MnFe2Co3 (Cmmm), (010) surface, 8.0 Å film / DFT (LDA) / calculated band-gap energy 0.00 eV
orthorhombic Sr4Ti4O11 (Pmm2, no. 25) / MS1 / average DOS within approximately ±0.4 eV of the Fermi level 0.226 states/eV per atom / spin polarisation near the Fermi level 30.16 % / max. atomic spin moment m_s 0.344 Bohr magnetons
orthorhombic FePt3Ni2 (Cmmm, no. 65), neutral Ni-site vacancy (site 2 of 3), supercell size: 36 atoms / DFT (r2SCAN) / average DOS within approximately ±0.4 eV of the Fermi level 0.782 states/eV per atom / spin polarisation near the Fermi level -54.84 % / total spin magnetic moment of the cell 36.86 Bohr magnetons / max. atomic spin moment m_s 3.449 Bohr magnetons
tetragonal Ti5WZn2 (I4/mmm, no. 139), (100) slab, slab thickness = 6.8 Å / HISS (remark: doubtful: it includes the strain energy of another functional's geometry) / surface energy 2.34 J m⁻²
orthorhombic Zr3NbN3 (Cmcm, no. 63), (010) slab, slab thickness = 9.0 Å / WC / work function Φ 2.72 eV
V3N2 (R-3c) / PET-OMAD-S (machine-learned potential) / formation energy from the elements -1.23 eV atom⁻¹
tetragonal MnPd2Ga (I4/mmm, no. 139) / MACE-MPA-0 (machine-learned potential) / formation energy from the elements -0.50 eV atom⁻¹; vs measured: MnPd2Ga (L21, Fm-3m): formation enthalpy = -218 kJ/mol, or -0.565 eV/atom
tetragonal PtZn3 (I4/mmm, no. 139), (100) slab, slab thickness = 7.6 Å / DFT-PBEsol / work function Φ 4.42 eV
monoclinic Ca8Mg2Rh (C2/m, no. 12), (001) slab, slab thickness = 13.4 Å / DFT (LDA) (remark: doubtful: it includes the strain energy of another functional's geometry) / surface energy 0.65 J m⁻²
orthorhombic FeAl (Imma, no. 74), (110) slab, slab thickness = 9.6 Å / r2SCAN+rVV10 / average DOS within approximately ±0.2 eV of the Fermi level 0.548 states/eV per atom / spin polarisation near the Fermi level -33.71 % / max. atomic spin moment m_s 2.936 Bohr magnetons
trigonal InAl2As3 (P3m1, no. 156) / hybrid DFT (HSE06) / calculated widest DOS gap near the Fermi level E_F 1.643 eV / calculated electronic gap between occupied and empty levels 1.643 eV
trigonal CdZn3Se2Te2 (P3m1, no. 156) / SevenNet-0 (machine-learned potential) / G_Hill 15.17 GPa / VRH Young's modulus 40.82 GPa / elastic stiffness constant C11 62.65 GPa / elastic stiffness constant C12 35.53 GPa / elastic stiffness constant C13 30.63 GPa / elastic stiffness constant C33 79.53 GPa
tetragonal Hf3MoRu2 (P4/mmm, no. 123), (110) slab, slab thickness = 6.8 Å / DFT (r2SCAN) / mean distance to the closest neighbouring atom 2.750 Å / distance between the top and bottom atomic planes of the slab 4.763 Å / separation of the closest pair of atoms 2.671 Å
CaAg4P2 (P42/mnm), neutral Ag vacancy, 28-atom cell / DFT (r2SCAN) / average DOS within approximately ±0.4 eV of the Fermi level 0.172 states/eV per atom
tetragonal Ba3Ta2O7 (I4/mmm, no. 139) / DFT (LDA) / average DOS within approximately ±0.4 eV of the Fermi level 0.241 states/eV per atom
orthorhombic ScGaAl (Pnma, no. 62) / hybrid DFT (HSE06) (remark: doubtful: it includes the strain energy of another functional's geometry) / formation energy from the elements -0.59 eV atom⁻¹
Ag2GeS3 (Cmc21) / DFT (r2SCAN) / optical absorption threshold at 10 per micron 1.926 eV / R(589 nm) 24.69 % / real part of the complex refractive index at 589 nm 2.849 / extinction coefficient at 589 nm 0.564 / real part of the complex refractive index at 193 nm 2.152 / extinction coefficient at 193 nm 1.514
monoclinic Sb2S3 (P2_1/m, no. 11) / r2SCAN+rVV10 / formation energy from the elements -0.33 eV atom⁻¹; vs measured: Sb2S3 (amorphous): formation enthalpy = -35.2 kcal/mol (298 K, orange form)
Na4Ag2ICl5 (C2/m) / MACE-MPA-0 (machine-learned potential) / formation energy from the elements -1.37 eV atom⁻¹
Hf3N4 (C2/m) / hybrid DFT (HSE06) / calculated band-gap energy 1.91 eV; vs measured: Hf3N4 (cubic (c-Hf3N4), I-43d): band gap = 1.8 eV
PbO2 (Pnma), (100) surface, 16.3 Å film / MS-B86bl (remark: doubtful: it includes the strain energy of another functional's geometry) / surface energy 0.36 J m⁻²
Sc3In2AlN6 (Amm2), Pb substituting for In (site 2 of 2), 25% Pb / rev-vdW-DF2 (remark: doubtful) / total spin magnetic moment of the cell 0.332 Bohr magnetons / max. atomic spin moment m_s 0.070 Bohr magnetons
orthorhombic SrPb2Te2Se (Immm, no. 71) / PET-MAD-S 1.6 (machine-learned potential) / bulk modulus 42 GPa
tetragonal HfZrAg (P4/mmm, no. 123), (110) slab, slab thickness = 4.5 Å / MS0 (remark: doubtful: it includes the strain energy of another functional's geometry) / surface energy 1.77 J m⁻²